Task: estimate the rev-vdW-DF2 result for the band of the symmetric Mo-O stretch of O bonded to Mo (one mode per cell) at the reacting site after the step O-H* + MoO2Cl2 → O-MoO2Cl* + HCl on OH-terminated Si(111) (one OH per surface Si atom) (cell covering 1.2 square nanometres) (remark: an idealized termination; the product may have lower forms).
Answer: harmonic frequency 958 1/cm

Q: What does PBEsol at r2SCAN's lattice give for P replacing N neighboring a N interstitial (P_{N}–N_{i}) in wurtzite GaN in No. 186 (charge -1, C1 symmetry, local vibrational mode: the highest of 3 found about its light atoms, shared by the defect's P and N)?
A: The harmonic vibrational frequency is 926 1/cm.

Q: What does r2SCAN+rVV10 give for the band of the Co-C stretch of CH bonded to two C and Co (mixed with the skeletal bend at CH bonded to two C and Co; one mode per cell) at the reacting site after the step CoCp(CO)2 → Co(C5H5)(CO)* + CO* on pristine Ru(0001) (cell covering 1.0 square nanometres) (remark: such values missed their lab check in r2SCAN+rVV10; the product may have lower forms)?
A: The harmonic frequency is 358 1/cm and the ω_harm (D in place of H) is 337 1/cm.

Task: estimate the r2SCAN+rVV10 result for the band of the symmetric Mo-C stretch of C bonded to Mo and O (one mode per cell) at the reacting site after the step Mo(CO)6 → Mo(CO)5* + CO* on pristine Al(111) (cell covering 1.1 square nanometres) (remark: such values missed their lab check in r2SCAN+rVV10; the product may have lower forms).
Answer: harmonic frequency 457 1/cm